crystal & symmetry & method & remark & highest phonon wavenumber at q = 0 (without LO–TO splitting) [1/cm] \\
\hline
ordered Ge2.5Si0.5N4 & F-43m & PET-OMat-S (machine-learned potential) & without LO-TO splitting & 814 \\
Cs3SeO4H & P-43m & AM05 & without LO-TO splitting & 812 \\